Simulation summary

Formula, Space group, Theory, Minimum atomic pair distance r_min [Å]
Al2GaInN4, #8, r²SCAN, 1.854